First-principles data

adsorbate-free Rh(111), surface Rh atom (bonded to 9 Rh, and to C of the adsorbate; 0.1 Å above the adsorbate-free surface's top heavy atom; one of 2 alike) beside intact adsorbed Pt(MeCp)Me3, θ = 1.01 nm⁻² by r2SCAN ΔSCF on r2SCAN+rVV10 geometries (remark: its lab check passed, but had no case like this; partly dissociated, with a bond stretched by over 18%) → BE(Rh 3d5/2) relative to the Fermi edge with single-line experimental calibration 306.91 eV, Rh 3d5/2 chemical shift referenced to the substrate's own Rh 3d5/2 line -0.31 eV, initial-state term of ΔE$_B$(Rh 3d5/2) relative to the substrate line -0.49 eV, screening component of the substrate-referenced rhodium 3d5/2 binding-energy shift 0.18 eV